DFT results

[MS1] Ca2AlNO2 (space group Cmc21, No. 36) (remark: doubtful): hole eff. mass (directional harmonic avg.) = 4.006 m0
[PBEsol] Mg2HgZnSe4 (space group I-42m, No. 121): hole eff. mass (directional harmonic avg.) = 0.279 m0, VRH shear modulus G = 17.18 GPa, Hill-averaged Young's modulus = 46.44 GPa, single-crystal elastic constant C11 = 66.38 GPa, single-crystal elastic constant C12 = 46.44 GPa
[r²SCAN] Mg3HgSSe3 (space group Amm2, No. 38): hole eff. mass (directional harmonic avg.) = 0.439 m0, highest Gamma-point phonon wavenumber of the calculated cell = 329.6 cm^-1
[optB88-vdW] InSb3STeSe4 (space group Cm, No. 8) (remark: doubtful): hole eff. mass (directional harmonic avg.) = 0.322 m0
[optB86b-vdW] Mg2Sn2PAs3 (space group C2, No. 5): hole eff. mass (directional harmonic avg.) = 0.154 m0
[PBEsol] InAsO4 (space group Cmcm, No. 63): hole eff. mass (directional harmonic avg.) = 1.667 m0, VRH shear modulus G = 39.91 GPa, Hill-averaged Young's modulus = 101.9 GPa, Poisson's ratio (Voigt–Reuss–Hill average) = 0.277, longitudinal acoustic velocity (polycrystalline average) = 4.932 km s⁻¹
[PBEsol] SrCa2Mg6Sb6 (space group P-31m, No. 162): hole eff. mass (directional harmonic avg.) = 0.212 m0, VRH shear modulus G = 27.16 GPa, Hill-averaged Young's modulus = 67.05 GPa, highest Gamma-point phonon wavenumber of the calculated cell = 253.3 cm^-1, mixing energy relative to CaMg2Sb2 and SrMg2Sb2 in the P-3m1 structure = 3.598 meV per atom, Poisson's ratio (Voigt–Reuss–Hill average) = 0.234
[TASK] ZrSi2C3 (space group Imm2, No. 44): hole eff. mass (directional harmonic avg.) = 0.696 m0
[r²SCAN] Be3Hg2ZnTe6 (space group P3m1, No. 156): hole eff. mass (directional harmonic avg.) = 0.270 m0
[r2SCAN+rVV10] Ba2BiNbO6 (space group C2/m, No. 12) (remark: doubtful): hole eff. mass (directional harmonic avg.) = 0.386 m0
[PBEsol] LiHfRhGe (space group F-43m, No. 216) (remark: doubtful: two programs disagree under PBEsol): hole eff. mass (directional harmonic avg.) = 0.620 m0
[vdW-DF3-opt2] SrLi2S2 (space group P-3m1, No. 164): hole eff. mass (directional harmonic avg.) = 0.637 m0, VRH shear modulus G = 33.27 GPa, Hill-averaged Young's modulus = 80.44 GPa, single-crystal elastic constant C11 = 84.81 GPa, single-crystal elastic constant C12 = 20.94 GPa
[r²SCAN] GeSiS2Se2 (space group C2): hole eff. mass (directional harmonic avg.) = 1.203 m0
[mBJ] ordered Sc0.5Al0.5N (space group R3m, No. 160) (remark: doubtful): hole eff. mass (directional harmonic avg.) = 3.382 m0
[r2SCAN-L] BaCaAg2P2 (space group P-3m1, No. 164): hole eff. mass (directional harmonic avg.) = 0.122 m0
[r²SCAN] Rb2PbZn2S4 (space group C2/m, No. 12): hole eff. mass (directional harmonic avg.) = 1.135 m0, highest Gamma-point phonon wavenumber of the calculated cell = 322.3 cm^-1
[LDA] SrCa2SSe2 (space group Immm): hole eff. mass (directional harmonic avg.) = 0.420 m0
[PBEsol] Mg2Cd2Zn2SO5 (space group C2, No. 5): hole eff. mass (directional harmonic avg.) = 0.468 m0, VRH shear modulus G = 27.68 GPa, Hill-averaged Young's modulus = 76.46 GPa, Poisson's ratio (Voigt–Reuss–Hill average) = 0.381, longitudinal acoustic velocity (polycrystalline average) = 5.396 km s⁻¹
[vdW-DF-cx] Ge5SSe3Te (space group I4mm, No. 107): hole eff. mass (directional harmonic avg.) = 0.108 m0
[rVV10] ZrSn3SSe7 (space group P3m1) (remark: doubtful: the gap is so narrow that the bands may be inverted): hole eff. mass (directional harmonic avg.) = 0.541 m0
[r²SCAN] AuAlSe2 (space group I-42d, No. 122): hole eff. mass (directional harmonic avg.) = 0.271 m0
[r2SCAN+D4] Li2TlBiO4 (space group I-42m, No. 121): hole eff. mass (directional harmonic avg.) = 0.829 m0
[r²SCAN] half-Heusler LiAlSn (space group F-43m): hole eff. mass (directional harmonic avg.) = 0.117 m0
[r2SCAN+rVV10] Th3S3H3IBr2 (space group Cm, No. 8) (remark: doubtful): hole eff. mass (directional harmonic avg.) = 1.101 m0
[r²SCAN] CaFeO4 (space group I41/a, No. 88): hole eff. mass (directional harmonic avg.) = 3.719 m0, highest spin moment of any atom = 1.326 Bohr magnetons
[r2SCAN+D4] Cd4Br5Cl3 (space group Pm): hole eff. mass (directional harmonic avg.) = 1.601 m0, mixing energy relative to CdBr2 and CdCl2 in the R-3m structure = 3.282 meV per atom
[r²SCAN] LiAgGa2S4 (space group I-42m) (remark: doubtful): hole eff. mass (directional harmonic avg.) = 0.968 m0
[LDA] RbScSe2 (space group R-3m, No. 166): hole eff. mass (directional harmonic avg.) = 0.346 m0, VRH shear modulus G = 29.28 GPa, Hill-averaged Young's modulus = 73.13 GPa, single-crystal elastic constant C11 = 86.89 GPa, single-crystal elastic constant C12 = 25.12 GPa
[LDA] K2CaPbBr6 (space group R3, No. 146): hole eff. mass (directional harmonic avg.) = 2.562 m0
[mBJ] ZrVI6 (space group P-31m) (remark: not the ground state): hole eff. mass (directional harmonic avg.) = 1.583 m0, highest spin moment of any atom = 2.468 Bohr magnetons
[r2SCAN+D3(BJ)-ATM] RbK3Po2 (space group P-4m2) (remark: doubtful): hole eff. mass (directional harmonic avg.) = 2.505 m0
[AM05] Na2HfBr2I4 (space group C2/m, No. 12) (remark: doubtful): hole eff. mass (directional harmonic avg.) = 1.935 m0